{"formula": "4H-SiC", "sg": "P63mc", "case": "Si on C's site next to vanadium (V, which isn't a vacancy) on Si's site, in its lowest form at each charge", "xc": "DFT (r2SCAN)", "remark": "not checked against measurements", "lowest principal value of the elastic dipole (positive if it expands the crystal) (charge -1, Fermi level at the valence band top) [eV]": 19.9, "middle principal value of the elastic dipole (positive if it expands the crystal) (charge -1, Fermi level at the valence band top) [eV]": 28.8, "highest principal value of the elastic dipole (positive if it expands the crystal) (charge -1, Fermi level at the valence band top) [eV]": 28.8}
{"formula": "rutile GeO2 (P42/mnm) with Cl/(Cl+O) = 3.12% (2.2×10²¹ cm⁻³)", "case": "neutral dopants arranged periodically, fixed undoped r2SCAN cell, without spin-orbit interaction", "xc": "LAK on r²SCAN geometries", "remark": "not checked against measurements", "band velocity relative to the undoped band's (corrected for the array's band folding, at the Fermi surface)": 0.91, "spectral weight kept by the unfolded band (at the Fermi surface) [%]": 93, "share of the band on Cl (at the Fermi surface) [%]": 3.1, "share of the band on the replaced atom before doping (at the Fermi surface) [%]": 1.4}
{"formula": "amorphous In-Ga-Zn oxide (In:Ga:Zn = 1:2:1)", "case": "O atom (neighbours Ga at 1.86 Å (which has 4 O), Ga at 1.88 Å (4 O), Zn at 2.08 Å (4 O)), defect-free, quenched sample 5, rearranged to a lower form, 1 eV broadening, energy scale calibrated to ZnO's measured peak", "xc": "r²SCAN with half a core hole", "remark": "not checked against measurements; a learned potential made the glass", "peak cross-section of the O K-edge absorption (1st of 3 peaks) [Mb]": 1.29, "peak cross-section of the O K-edge absorption (2nd of 3 peaks) [Mb]": 1.06, "peak cross-section of the O K-edge absorption (3rd of 3 peaks) [Mb]": 0.44}
{"formula": "the gas-phase dissociation ScCl3(thf)⁺ → ScCl2(thf) + Cl⁺", "case": "thf: tetrahydrofuran", "xc": "ωB97M-V//ωB97X-D3(BJ)", "remark": "not checked against measurements", "dissociation energy at 0 K [eV]": 8.39}